Calculated properties

| Formula | Space group | Case | Functional | Remark | Result |
|---|---|---|---|---|---|
| tetragonal (P42/nmc) HfO2 with Sn on 18.8% of the cation sites | - | stress-free, one quasi-random Hf26Sn6O64 cell | PBEsol | not checked against measurements; the tetragonal cell is distorted, and is tetragonal only on average | mean optical permittivity 5.09 |
| cubic Y2O3 | Ia-3, cubic | Mg-for-Y substitution (MgY), 24d site, 6-fold O coordination, mean distance 2.28 Å | r²SCAN with HSE06 band edges | a further charge may be stable; this method missed its lab check | highest stable charge 1 e; lowest stable charge -1 e |
| perovskite-structured BiAlO3 | - | R3c, cell relaxed at zero pressure, pseudocubic frame with a ≤ b ≤ c | r²SCAN+rVV10 | this method missed its lab check; the cell is polar, so this may be a frozen ferroelectric's response | soft-mode frequency along a 80 cm-1; soft-mode frequency along b 80 cm-1; soft-mode frequency along c 80 cm-1; soft-mode share of the ionic permittivity along a 0.17; soft-mode share of the ionic permittivity along b 0.17; soft-mode share of the ionic permittivity along c 0.22 |
| fluorinated α-Al2O3(0001), with 15.3 F per nm² | - | reaction AlCl3* → Al vacancy + AlCl3(g) at a top Al atom (originally bonded to 3 O and 3 F), 1.37 nm² cell | RPBE//r²SCAN+rVV10 | not checked against measurements; a state may be metastable | desorption energy of the etch product -1.31 eV |